DFT results

Within HSE06, monoclinic C4H14Cl4CuN2 [P21/c, monoclinic] is found to have a calculated band gap of 2.93 eV. orthorhombic ReCsBr4 [Pbca, orthorhombic] was studied in r2SCAN+rVV10, where its electron effective mass along the b axis equals 13 m_0 and its electron effective mass along the a axis equals 24 m_0. Within r2SCAN+U, cubic Mo2ZnO4 [Fd-3m, cubic] is found to have a shear modulus of 41.9 GPa, a Young modulus of 116 GPa, a Poisson's ratio (μ) of 0.39, a density of 6.34 g cm⁻³, an inverse volume compressibility of 170 GPa and an A^U of 0.06. monoclinic Ga2Au2Ag5 [C2/m, monoclinic] was studied in r²SCAN, where its stiffness coefficient c44 equals 35.9 GPa, its stiffness coefficient c55 equals 16.7 GPa, its stiffness coefficient c66 equals 38.0 GPa, its stiffness coefficient c15 equals -15.6 GPa, its stiffness coefficient c25 equals 1.0 GPa and its stiffness coefficient c35 equals -4.4 GPa.